| compound | space group | system | method | remark | result |
|---|---|---|---|---|---|
| Si₂₈B₆P₄O₇₅ model of BPSG with three B and two P for every 14 Si | - | one Kr atom, min.-energy site, 1 cell, d(center–nearest atom) = 3.06 Å in pristine glass, min. contact d(Kr···O) = 3.18 Å | r²SCAN+rVV10 | not checked against measurements; the glass is a bond-switching model | energy of solution from the gas phase (negative if energetically favourable) -0.27 eV; ZPE correction to E_sol 0.01 eV |
| titanium disilicide | No. 70 | He at a vacancy trap on the Si sublattice, He coordinated by 1 Ti, vacancy formation energy included, He referenced to He gas and removed Si to elemental Si | r²SCAN+rVV10 on rescaled r²SCAN geometries | not checked against measurements | dissolution energy neglecting zero-point vibrations 3.86 eV; heat of solution with the ZPE correction calculated in r2SCAN 3.95 eV |
| palladium | No. 225 | C at a vacancy trap site, C neighboring 5 Pd, incl. vacancy formation, μ_C from CH₄ with H₂ as product | r2SCAN | not checked against measurements; run without spin, though r2SCAN would give the crystal moments; a site further from the vacancy may bind it more | dissolution energy neglecting zero-point vibrations 2.88 eV; E_sol (with ZPE) 2.32 eV |
| amorphous SiOCN with 11% H (modelled as Si40O40N18C10H14) | - | one Ar atom, at one cell's lowest site, centred 2.83 Å from the nearest atom of the undisturbed glass, closest contact Ar to H 2.83 Å | r²SCAN+rVV10 | not checked against measurements; the glass is a bond-switching model | energy of solution from the gas phase (negative if energetically favourable) -0.28 eV; ZPE correction to E_sol 0.01 eV |
| Ag interstitial in a-SiO₂ | - | defect charge 0, energetically preferred site of each cell, arithmetic mean over cells | DD-PBE0 on r²SCAN geometries | not checked against measurements; a learned potential made the glass | solution energy relative to a free Ag atom 0.12 eV |
| amorphous Si₄₄N₆₂H₂₆ (a model of SiN:H at 20 at.% H concentration) | - | one N2 molecule, min.-energy site, 1 cell, d(center–nearest atom) = 2.23 Å in pristine glass, min. contact d(N···H) = 2.23 Å | rev-vdW-DF2 on r²SCAN+rVV10 geometries | not checked against measurements; the glass is a bond-switching model; for the intact gas, which may also react with the glass | energy of solution from the gas phase (negative if energetically favourable) 0.19 eV |
| Cu | Fm-3m | P trapped at a vacancy, P next to 12 Cu, including the vacancy's formation, P taken from P2 gas | r²SCAN+rVV10 on rescaled r²SCAN geometries | not checked against measurements | dissolution energy neglecting zero-point vibrations -1.09 eV; heat of solution with the ZPE correction calculated in r2SCAN -1.08 eV |
| CoSi | P213 | F trapped at a vacancy of Si, F next to 6 Co and 3 Si, including the vacancy's formation, F taken from HF with release of H2, removed Si referred to the pure element | r²SCAN+rVV10 on rescaled r²SCAN geometries | not checked against measurements | dissolution energy neglecting zero-point vibrations 5.04 eV; heat of solution with the ZPE correction calculated in r2SCAN 4.96 eV |